[r²SCAN] SnSi5CGe5 in Cm, no. 8, neutral V_Si defect (site 4 of 5), 36-atom cell: mean radial displacement of the defect's first coordination shell (positive outward) = -0.358 Å, maximum host-atom displacement = 0.442 Å
[r²SCAN] Cs3PoSe in P-6, neutral Po vacancy (site 2 of 2), 30-atom cell: mean radial displacement of the defect's first coordination shell (positive outward) = 0.134 Å, maximum host-atom displacement = 0.179 Å
[r²SCAN] Pt5Zn3 in Cmmm, neutral Zn vacancy (next to 10 Pt and 2 Zn), 32-atom cell: mean radial displacement of the defect's first coordination shell (positive outward) = -0.028 Å, maximum host-atom displacement = 0.111 Å
[r²SCAN] PbFCl-type calcium hydride chloride, neutral V_Cl defect, 48-atom cell: mean radial displacement of the defect's first coordination shell (positive outward) = 0.000 Å, maximum host-atom displacement = 0.118 Å
[GGA-PBEsol] LiIr2AgO6 (lithium iridium silver oxide) in R3, no. 146, neutral Ag_Li defect, 40-atom cell: mean radial displacement of the defect's first coordination shell (positive outward) = 0.153 Å, maximum host-atom displacement = 0.153 Å
[r²SCAN] intermetallic MgTiPtPd in F-43m, no. 216, neutral Pt_Mg defect, 32-atom cell: mean radial displacement of the defect's first coordination shell (positive outward) = 0.095 Å, maximum host-atom displacement = 0.122 Å
[r²SCAN] CdHgZn6Te8 (cadmium mercury zinc telluride) in Cm, no. 8, neutral V_Zn defect (site 6 of 6), 32-atom cell: mean radial displacement of the defect's first coordination shell (positive outward) = -0.130 Å, maximum host-atom displacement = 0.307 Å
[r²SCAN] Zr2Pt3NiSi4 (zirconium platinum nickel silicide) in P-4m2, no. 115, neutral V_Pt defect (5-fold site), 40-atom cell: mean radial displacement of the defect's first coordination shell (positive outward) = -0.183 Å, maximum host-atom displacement = 0.206 Å
[r²SCAN] Fe3Co4Si in I4/mmm, neutral Si vacancy, 32-atom cell: mean radial displacement of the defect's first coordination shell (positive outward) = -0.004 Å, maximum host-atom displacement = 0.038 Å
[r²SCAN] Ti3Co5B2 (titanium cobalt boride) in P4/mbm, no. 127, neutral Co_B defect, 40-atom cell: mean radial displacement of the defect's first coordination shell (positive outward) = 0.195 Å, maximum host-atom displacement = 0.221 Å
[r²SCAN] Zr5RuSb3 in P63/mcm, neutral Sb vacancy, 36-atom cell: mean radial displacement of the defect's first coordination shell (positive outward) = -0.022 Å, maximum host-atom displacement = 0.226 Å
[r²SCAN] In4Sb3Se in I-42m, no. 121, neutral In_Se defect, 32-atom cell: mean radial displacement of the defect's first coordination shell (positive outward) = -0.069 Å, maximum host-atom displacement = 0.221 Å
[r²SCAN] Fe11Ge5 (iron germanide) in Pm-3m, no. 221, neutral V_Ge defect (site 1 of 3), 32-atom cell: mean radial displacement of the defect's first coordination shell (positive outward) = -0.065 Å, maximum host-atom displacement = 0.065 Å
[r²SCAN] intermetallic CaAg2Zn9 in C2/m, no. 12, neutral V_Zn defect (site 3 of 3), 36-atom cell (remark: doubtful: a label or description may not fit the structure that was computed): mean radial displacement of the defect's first coordination shell (positive outward) = -0.234 Å, maximum host-atom displacement = 2.204 Å
[r²SCAN] MgPd14In in P4/mmm, neutral Pd vacancy (site 3 of 5), 32-atom cell: mean radial displacement of the defect's first coordination shell (positive outward) = -0.037 Å, maximum host-atom displacement = 0.048 Å
[r²SCAN] Ba2Au4Ga3Sn in P-4m2, neutral Ga vacancy (4-fold site), 30-atom cell: mean radial displacement of the defect's first coordination shell (positive outward) = 0.171 Å, maximum host-atom displacement = 0.205 Å
[r²SCAN] BaPdP (barium palladium phosphide) in P-6m2, no. 187, neutral V_Pd defect, 24-atom cell: mean radial displacement of the defect's first coordination shell (positive outward) = 0.201 Å, maximum host-atom displacement = 0.201 Å
[r²SCAN] intermetallic Au5Ag6Cu in Immm, no. 71, neutral V_Ag defect (next to 4 Ag, 6 Au and 2 Cu), 36-atom cell: mean radial displacement of the defect's first coordination shell (positive outward) = -0.052 Å, maximum host-atom displacement = 0.118 Å
[GGA-PBEsol] intermetallic Mg2Cu5Ga4 in Fmmm, no. 69, neutral Cu_Mg defect, 33-atom cell: mean radial displacement of the defect's first coordination shell (positive outward) = -0.048 Å, maximum host-atom displacement = 0.734 Å
[r²SCAN] intermetallic FePt6Ni5 in Cmmm, no. 65, neutral V_Pt defect (next to 1 Fe, 7 Ni and 4 Pt), 36-atom cell: mean radial displacement of the defect's first coordination shell (positive outward) = -0.056 Å, maximum host-atom displacement = 0.087 Å
[r²SCAN] Ba2Au in I4/mmm, neutral Au vacancy, 27-atom cell: mean radial displacement of the defect's first coordination shell (positive outward) = 0.043 Å, maximum host-atom displacement = 0.043 Å
[HSE] NaLiH2S2 in C2, no. 5, neutral Li_Na defect, 24-atom cell: mean radial displacement of the defect's first coordination shell (positive outward) = -0.076 Å, maximum host-atom displacement = 0.205 Å
[r²SCAN] InGa7Sb8 in Pmm2, neutral Ga-on-Sb antisite (site 2 of 6), 32-atom cell: mean radial displacement of the defect's first coordination shell (positive outward) = -0.162 Å, maximum host-atom displacement = 0.221 Å
[r²SCAN] H2Cu3O2F4 in P21/c, no. 14, neutral V_Cu defect (site 2 of 2), 44-atom cell (remark: not the ground state): mean radial displacement of the defect's first coordination shell (positive outward) = 0.221 Å, maximum host-atom displacement = 0.456 Å